DFT results

Crystal  Symmetry  System  Theory  Density of states within about 0.4 eV of the Fermi level [states/eV per atom]
Al<sub>6</sub>Cu<sub>3</sub>Ru  P3m1  neutral native copper interstitial, 40-site supercell  r²SCAN  0.191